Calculated properties

rhombohedral tantalum niobium carbide Ta4Nb2C5 (R-3m, No. 166) by r2SCAN, from the Fermi surface => average plasma frequency 4.27 eV